compound & space group & method & result \\
\hline
Rh$_{2}$FeCuO$_{5}$ & P-6m2 & r2SCAN+U & E(lowest collinear) − E(spin spiral) 18.2 meV per magnetic atom; spin-spiral twist rate q 755 ° per nm; spin-spiral period length 2π/q 5 angstrom; deviation from collinearity of the nearest mutually rotated spins in the spin spiral 60 degrees \\
Tc$_{3}$MnCu$_{3}$CaO$_{12}$ & R-3 & r2SCAN+U & crystal density 6.23 g/cm³; density of states at the Fermi energy 0.102 per eV per atom \\
Lu2HgSiO6 & P-1 & r2SCAN+rVV10 & formation energy -3.00 eV/atom \\
FeMnTiK$_{3}$As$_{4}$ & Aem2 & r2SCAN+rVV10 & largest atom-resolved magnetic moment 4.02 Bohr magnetons; magnetization 0.00 T; magnitude of the spin polarization at the Fermi level 0.00 %; magnetic energy difference ΔE = E$_{other}$ − E$_{FM}$ (lowest-energy other order) -166 meV per magnetic atom \\